{"compound": "V2Se3", "space_group": "No. 163", "method": "PBEsol+DMFT", "maximum long-time d-shell magnetic moment in the paramagnetic phase [Bohr magnetons]": 2.076, "largest instantaneous d-shell moment m_inst [Bohr magnetons]": 2.500}
{"compound": "ZrTi2C", "space_group": "No. 65", "method": "PET-OMat-S (machine-learned potential)", "V/N [Å3/atom]": 16.0}
{"compound": "NaYZn2Ga2", "space_group": "No. 164", "method": "GGA-PBEsol", "calculated band gap Eg [eV]": 0.00}
{"compound": "C14H12F4At2N2", "space_group": "No. 14", "method": "rVV10", "V/N [Å3/atom]": 11.9}
{"compound": "ZrMoSi2C4", "space_group": "No. 156", "system": "P3m1 ordered phase, 20% dissimilar pairs", "method": "PBEsol+DMFT", "maximum long-time d-shell magnetic moment in the paramagnetic phase [Bohr magnetons]": 0.111, "largest instantaneous d-shell moment m_inst [Bohr magnetons]": 1.732, "quasiparticle mass renormalisation": 1.057}
{"compound": "Be4HgTe5", "space_group": "No. 119", "method": "r²SCAN", "directionally averaged hole effective mass (harmonic mean) [m₀]": 0.330, "median optical transition energy [eV]": 5.249}
{"compound": "Ag2MgS2", "space_group": "No. 14", "method": "GGA-PBEsol", "isotropic shear modulus μ (Hill approximation) [GPa]": 12.47, "Young's modulus (Voigt–Reuss–Hill average) [GPa]": 35.25, "Hill-averaged Poisson ratio": 0.414, "longitudinal wave speed cL in a polycrystal [km/s]": 4.010, "transverse acoustic velocity vT in polycrystalline form [km/s]": 1.537, "Debye temperature (elastic) [K]": 194.0}
{"compound": "Sb2InSn", "space_group": "No. 123", "system": "(001) in-plane biaxial strain of -2%", "method": "r²SCAN+D3(BJ)", "remark": "doubtful: the k-mesh, or the interpolation on it, may be too coarse", "density of states within about 0.2 eV of the Fermi energy [states/eV per atom]": 0.446, "mean carrier speed at the Fermi energy [10⁵ m/s]": 9.546}
{"compound": "TaRuCoGa", "space_group": "No. 129", "method": "GGA-PBEsol", "V/N [Å3/atom]": 13.5}
{"compound": "Ni2Cu5", "space_group": "No. 166", "method": "LDA", "magnetization M [μ_B/atom]": 0.11}
{"compound": "Sc3TeS2", "space_group": "No. 164", "system": "P = 2 GPa", "method": "r²SCAN+D3(BJ)", "density of states within about 0.4 eV of the Fermi energy [states/eV per atom]": 0.552}
{"compound": "Ag2CaGe", "space_group": "No. 225", "method": "SCAN", "remark": "doubtful: it includes the strain energy of another functional's geometry", "enthalpy of formation [eV per atom]": -0.23}
{"compound": "SrGeOSe2", "space_group": "P212121", "method": "r²SCAN", "enthalpy of formation [eV per atom]": -1.64}
{"compound": "CrNi3Te4", "space_group": "No. 160", "system": "120° spin spiral", "method": "HSE", "calculated band gap Eg [eV]": 0.00}
{"compound": "MgMn3SeTe3", "space_group": "No. 38", "method": "MACE-MPA-0 (machine-learned potential)", "remark": "not the ground state; without LO-TO splitting", "highest-frequency Γ mode without LO–TO splitting [cm⁻¹]": 248}
{"compound": "α-tellurium dioxide", "system": "(001) in-plane biaxial strain of +1%", "method": "DD-RSH-CAM", "strong-absorption edge at α = 10 × 10⁴ cm⁻¹ [eV]": 5.064, "reflectance at 589 nm [%]": 13.59, "index of refraction n for 589 nm light": 2.168, "extinction coefficient at 589 nm": 0.000, "index of refraction n for 193 nm light": 2.661, "extinction coefficient at 193 nm": 1.279, "observed": "unstrained TeO2 (tetragonal, P41212): refractive index = 2.3 (single crystal, at 630 nm)"}
{"compound": "Cu6SnMoS8", "space_group": "No. 216", "system": "P = 6 GPa", "method": "GGA-PBEsol", "directionally averaged hole effective mass (harmonic mean) [m₀]": 0.388}
{"compound": "η-AuSn4", "space_group": "Ccce", "method": "optB88-vdW", "remark": "doubtful: the k-mesh, or the interpolation on it, may be too coarse", "density of states within about 0.2 eV of the Fermi energy [states/eV per atom]": 0.497}
{"compound": "PbWS2Se2", "space_group": "P-3m1", "system": "on the lattice of SnWS2Se2", "method": "vdW-DF3-opt1", "calculated band gap Eg [eV]": 0.00}
{"compound": "TlInS", "space_group": "No. 12", "method": "r²SCAN", "average of the 6 shortest interatomic distances from the S site [Å]": 2.933}
{"compound": "K2MgCoH6", "space_group": "No. 164", "method": "GGA-PBEsol", "density of states within about 0.2 eV of the Fermi energy [states/eV per atom]": 0.288, "isotropic shear modulus μ (Hill approximation) [GPa]": 15.69, "Young's modulus (Voigt–Reuss–Hill average) [GPa]": 38.19, "stiffness matrix element C11 [GPa]": 36.88, "stiffness matrix element C12 [GPa]": 12.78, "stiffness matrix element C13 [GPa]": 1.41}
{"compound": "Na2InAlSe4", "space_group": "I-4", "method": "PET-OMAD-S+D3(BJ) (machine-learned potential)", "remark": "doubtful: it relaxed to a cell whose proportions differ from the given one's by over 8%", "stiffness matrix element C11 [GPa]": 74.40, "stiffness matrix element C12 [GPa]": 34.81, "stiffness matrix element C13 [GPa]": 15.41, "stiffness matrix element C33 [GPa]": 34.69, "stiffness matrix element C44 [GPa]": 16.23}
{"compound": "SrC2", "space_group": "C2/m", "method": "HSE", "calculated minimum direct band gap [eV]": 4.005}
{"compound": "ordered RbK0.5Na0.5CuSb", "space_group": "No. 6", "method": "r²SCAN", "remark": "doubtful", "directionally averaged hole effective mass (harmonic mean) [m₀]": 0.628}